MgCd2HgS4 (I-42m) was studied in mBEEF, where its ΔEf equals -0.8 eV per atom.

tetragonal Cs4 Cu1 O2 Rb1 S1 (#123) was studied in DFT (r2SCAN), where its ΔEf equals -1.2 eV per atom.

orthorhombic Al1 Pt4 Ti1 (#65) was studied in DFT-PBEsol, where its ΔEf equals -0.8 eV per atom.

cubic Fe1 Ga1 Mn2 (#216) was studied in DFT (LDA) (remark: doubtful), where its ΔEf equals -0.1 eV per atom.